Computed values

DFT-PBEsol gives InGaS3 (space group P63/mmc) a volume of 20.9 Å³/atom.
rSCAN predicts that BaNiAs (space group P-6m2) has a volume of 24.0 Å³/atom.